Simulation summary

- ZnCd3S3Se (P1): PBEsol theoretical band gap 0.96 eV